Computed values

CsCl-type ScAl (1 2 1) planar fault (initial APB vector 1/2[1 -1 1], final vector ≈ [0.57 -0.57 0.57]) by r²SCAN (remark: it slid to another displacement vector as it relaxed) -> radius of the largest interstitial hole, to the nearest nucleus 2.03 Å
W grain boundary (bcc, Σ25, symmetric tilt, rotation axis [11-2], plane (534)) by r²SCAN -> radius of the largest interstitial hole, to the nearest nucleus 2.12 Å